Simulation summary

r2SCAN on HSE06 geometries gives interstitial H next to interstitial H in MgO (space group Fm-3m) (charge +1, spin 1/2, about D2h symmetry, nucleus: Mg with 2 H at 1.91 Å and 4 O at 1.95 to 2.07 Å, 2.51 Å from the atom with the most spin, mean of 2 alike) (remark: this charge is never the stable one) a quadrupole coupling eQVzz/h of ²⁵Mg of 3.56 MHz and a net spin on the atom (in its Voronoi cell) of 0.021 electrons.
DD-PBE0 on HSE06 geometries gives substitutional Mg on the Ga site paired with a vacancy on the O sublattice in monoclinic gallium oxide (charge 0, spin 1/2, on the O site with 3 Ga at a mean 1.91 Å and the Ga site with 6 O at a mean 2.00 Å, about C1 symmetry, nucleus: Mg with 5 O at 1.96 to 2.11 Å, part of the defect, 3.45 Å from the atom with the most spin) (remark: this charge is never the stable one) a quadrupole coupling eQVzz/h of ²⁵Mg of 13.0 MHz and a net spin on the atom (in its Voronoi cell) of 0.059 electrons.